BaCaO4 (Cmme), 2/2 SL | HSE06 | average bond length from Ca to its 10 closest atoms 2.569 Å